Simulation summary

ZnNiSi2O6 in C2/c | r2SCAN+U and HSE06 | highest polar longitudinal optical phonon frequency 1129 cm-1
orthorhombic BiGd3O7 in Cmcm, #63 | r2SCAN and HSE06 | highest polar longitudinal optical phonon frequency 673 cm-1
monoclinic MgMn5Se6 in C2/m, #12 | r2SCAN and PBEsol+U | highest polar longitudinal optical phonon frequency 258 cm-1
MgZn3O4 in Cm | r²SCAN | highest polar longitudinal optical phonon frequency 632 cm-1
monoclinic BiIn3S6 in P21/m, #11 | r2SCAN and r2SCAN+rVV10 | highest polar longitudinal optical phonon frequency 353 cm-1
triclinic CaNiO7P2 in P-1, #2 | r2SCAN+U and HSE06 | highest polar longitudinal optical phonon frequency 1247 cm-1
V3O7 in Pmmn | r2SCAN+U+rVV10 and HSE06 | highest polar longitudinal optical phonon frequency 1112 cm-1
tetragonal AgErTe2 in P-421m, #113 | r2SCAN and r2SCAN+rVV10 | highest polar longitudinal optical phonon frequency 168 cm-1
tetragonal Ag2SiTe4Zn in I-4, #82 | r2SCAN and r2SCAN+rVV10 | highest polar longitudinal optical phonon frequency 347 cm-1
trigonal F6HfLi2 in P-31m, #162 | r²SCAN | highest polar longitudinal optical phonon frequency 607 cm-1
tetragonal AsO8VY2 in I-4m2, #119 | r²SCAN | highest polar longitudinal optical phonon frequency 953 cm-1
rhombohedral Bi6O12W in R-3, #148 | r²SCAN | highest polar longitudinal optical phonon frequency 689 cm-1